Lu2ScTcC4 (space group Immm); DFT-r2SCAN; net magnetic moment 0.0 μB per atom